crystal  symmetry  system  theory  result
Mg2Pd2In3(100)  C2/m, no. 12  thickness t = 4.6 Å  DFT (PBEsol)  theoretical band gap 0.00 eV
Mg6Ir2Ag(11-20)  P-3m1, no. 164  thickness t = 6.8 Å  r2SCAN meta-GGA  mean distance to the nearest neighbour 2.658 Å; distance between the film's outermost nuclei 5.037 Å; shortest distance between two atoms 2.538 Å